Crystal; Space group; Case; Theory; Remark; Result
corundum (Al₂O₃); -; (Ca_{Al}–Zr_{Al}) defect complex, charge +1, spin 1/2, about C1 symmetry, nucleus: Al with 6 O at 1.85 to 1.98 Å, 1.87 Å from the atom with the most spin; HSE06; the sign means little, as η is near 1; "quadrupole coupling eQVzz/h of ²⁷Al 1.23 MHz; field-gradient asymmetry η 0.94"
the gas-phase ligand exchange Ti(CH3)2Cp2 + BH3 → TiH(CH3)Cp2 + BH2CH3; -; -; transition-state theory with Eckart tunneling on r2SCAN-D4//ωB97X-D3(BJ); "not checked against measurements; overstated, as the saddle lies below the reactants"; "log10 of the rate constant in cm³ molecule⁻¹ s⁻¹ (100 °C, high-pressure limit) -12.8; log10 of the rate constant in cm³ molecule⁻¹ s⁻¹ (200 °C, high-pressure limit) -13.0; log10 of the rate constant in cm³ molecule⁻¹ s⁻¹ (300 °C, high-pressure limit) -13.1; log10 of the rate constant in cm³ molecule⁻¹ s⁻¹ (400 °C, high-pressure limit) -13.1"
Al₇BN₈; No. 8; Arᵢ, an ordered alloy; DD-RSH-CAM; "the carriers may be the host's own; a lower state may be missing; this method missed its lab check"; "transition level above valence band (0/-1) 4.31 eV; transition level below conduction band (0/-1) 1.58 eV; transition level above valence band (-1/-2) 4.63 eV; transition level below conduction band (-1/-2) 1.27 eV"
elementary step Ru(dmpd)2* → Ru(CH₃C(CH)CHC(CH₂)CH₃)(dmpd)* + H* on CO-precovered Ru(0001) (7.5 CO/nm²); -; 1.59 nm² cell, dmpd: 2,4-dimethylpentadienyl; harmonic transition-state theory on rev-vdW-DF2; "this method missed its lab check on clean surfaces' barriers; any barrier to entering the layer is left out; may be too fast, as any rise to the separated fragments isn't counted"; log10 of the reaction probability per collision from the gas (300 °C, if the layer doesn't block it) 0.0
gaseous GaMe2(OH2); -; name: aquadimethylgallium; binary-encounter-Bethe (BEB) theory on G0W0 levels//ωB97X-D3(BJ); not checked against measurements; "total electron-impact ionization cross section at 50 eV 12.6 Å²; total electron-impact ionization cross section at 70 eV 13.2 Å²; total electron-impact ionization cross section at 100 eV 12.8 Å²; total electron-impact ionization cross section at 200 eV 10.3 Å²; total electron-impact ionization cross section at 500 eV 6.27 Å²; total electron-impact ionization cross section at 1000 eV 3.91 Å²"
gaseous mmp; -; name: 1-methoxy-2-methyl-2-propoxyl radical; G0W0@ωB97X-D3(BJ)//ωB97X-D3(BJ); not checked against measurements; "binding energy of occupied level 1 (counted from the highest, with levels of like energy grouped) 9.9 eV; binding energy of occupied level 2 (counted from the highest, with levels of like energy grouped) 10.5 eV; binding energy of occupied level 3 (counted from the highest, with levels of like energy grouped) 10.7 eV; binding energy of occupied level 4 (counted from the highest, with levels of like energy grouped) 11.5 eV; binding energy of occupied level 5 (counted from the highest, with levels of like energy grouped) 12.0 eV; binding energy of occupied level 6 (counted from the highest, with levels of like energy grouped) 12.7 eV"
4H-SiC; -; (B_{C}–Mg_{Si}) defect complex, on the hexagonal site of C and the hexagonal site of Si, net spin 0 μB at charge +3 and 1 μB at charge +2, in a metastable form at charge +2; r2SCAN; "it has rearranged away from the named sites; the same atoms are lower as another defect; one charge is never the lowest (negative U); one charge would lose its carrier to a band; such values missed their lab check"; relaxation energy (charge +2, from the geometry of charge +3) 1.64 eV
OH-terminated α-cristobalite SiO₂(101) with 4.9 OH nm⁻² as single silanols; -; "reaction Ge-O-H* + SiH(NMe2)3 → Ge-O-SiH(NMe2)2* + HNMe2 (next cycle's ligand exchange; following O-H* + GeCl4 → O-GeCl3* + HCl and then O-GeCl3* + H2O → O-GeCl2(OH)* + HCl and then O-GeCl2(OH)* + H2O → O-GeCl(OH)2* + HCl and then O-GeCl(OH)2* + H2O → O-Ge(OH)3* + HCl; the grafted Ge is bonded to one O of the surface), 1.63 nm² cell"; HSE06-D3(BJ)//r2SCAN+rVV10; "r2SCAN+rVV10 missed its lab check on barriers; a higher saddle may lie on the way; a lower path may exist"; "activation barrier (from the adsorbed state) 0.76 eV; transition-state energy (relative to the separated reactants) -0.43 eV; reverse barrier (from the adsorbed products) 1.14 eV; overall barrier (largest rise from any state to a later one, desorption included) 0.76 eV"